Compound & Symmetry & System & Functional & Remark & Result \\
\hline
Co5 Rh4(110) & I4/mmm, no. 139 & t_film = 10.8 Å & WC & - & DOS within ~0.2 eV of E_F 1.514 states/eV per atom; spin polarization ratio near the Fermi energy -29.60 %; largest local magnetic moment (spin contribution) 1.898 μ_B \\
B3 Ir1(11-20) & P63/mmc, no. 194 & t_film = 5.8 Å & GGA-PBEsol & doubtful & DOS within ~0.2 eV of E_F 0.364 states/eV per atom \\